Simulation summary

We ran PBE0-D3(BJ) on the gas-phase reaction GaH2(NEtMe) → GaH(NEtMe) + H and found that its initial-state Ga-H bond length for the ligand that is lost is 1.547 Å, its total Wiberg-Mayer bond order to the leaving ligand is 0.94, its compliance-based force constant of the bond that breaks is 232 N/m, its Bader charge of the leaving ligand in the reactant is -0.39 e and its D_e (frozen fragment geometries) is 346 kJ mol⁻¹.